DFT results

Crystal, Symmetry, Functional, Reflectivity at 450 nm [%], Reflectivity at 550 nm [%], Reflectivity at 633 nm [%], Reflectivity at 650 nm [%]
Mg2Ga6Sn, Imm2, r²SCAN, 73, 74, 75, 75
LaPd7Cu5, Imm2, r²SCAN, 52, 54, 57, 57
Co3Ni, R-3m, r²SCAN, 60, 63, 67, 67
La4Ni3Sb8, I-42m, r2SCAN+rVV10, 40, 42, 46, 48